[transition-state theory with Eckart tunneling on r2SCAN-D4//ωB97X-D3(BJ)] the gas-phase protolysis MoOF4 + H2O2 → MoO(OOH)F3 + HF (remark: the same calculation in ωB97M-V missed its lab check on rates): log₁₀ of the second-order rate constant (cm³ molecule⁻¹ s⁻¹) in the infinite-pressure limit at 100 °C = -17.1, log₁₀ of the second-order rate constant (cm³ molecule⁻¹ s⁻¹) in the infinite-pressure limit at 200 °C = -16.4, log₁₀ of the second-order rate constant (cm³ molecule⁻¹ s⁻¹) in the infinite-pressure limit at 300 °C = -15.9, log₁₀ of the second-order rate constant (cm³ molecule⁻¹ s⁻¹) in the infinite-pressure limit at 400 °C = -15.5
[transition-state theory with Eckart tunneling on PBE0-D3(BJ)//ωB97X-D3(BJ)] vapor-phase ligand metathesis of Ti(CH₃)Cl₃ with Zn(C₂H₅)₂ giving Ti(C₂H₅)Cl₃ and Zn(C₂H₅)(CH₃) (remark: not checked against measurements; a lower saddle may exist): log₁₀ of the second-order rate constant (cm³ molecule⁻¹ s⁻¹) in the infinite-pressure limit at 100 °C = -19.1, log₁₀ of the second-order rate constant (cm³ molecule⁻¹ s⁻¹) in the infinite-pressure limit at 200 °C = -18.5, log₁₀ of the second-order rate constant (cm³ molecule⁻¹ s⁻¹) in the infinite-pressure limit at 300 °C = -18.1, log₁₀ of the second-order rate constant (cm³ molecule⁻¹ s⁻¹) in the infinite-pressure limit at 400 °C = -17.8